According to ωB97M-V/SMD//B3LYP-D4, the first TS of the aqueous TaO(OH)$_{2}$-OTaO(OH)$_{2}$ + NH$_{3}$ reaction (Ta-O bond breaking, cluster model of Ta$_{2}$O$_{5}$) (3 further explicit waters, etchant at 1 mol/L, a path on which the metal first binds the new group; at this point: Ta-N forms and H transfer) has a WBI of the Ta–O bond to the leaving group of 0.48, an IAO charge on the central Ta atom of 1.94 e, an intrinsic atomic orbital (IAO) charge of the departing oxygen of -0.79 e and a bond order (Wiberg) of the nascent Ta–N bond of 0.07.

At the hybrid DFT (HSE06) level, C on O's site next to In on Hf's site in monoclinic HfO2 (space group P21/c) (charge 0, spin 1/2, on the O site with 3 Hf at a mean 2.08 Å, about C1 symmetry) shows a summed spin population Σρ(C) of 0.75 electrons, a summed spin population Σρ(Hf) of 0.05 electrons, a summed spin population Σρ(In) of 0.00 electrons and a summed spin population Σρ(O) of 0.19 electrons.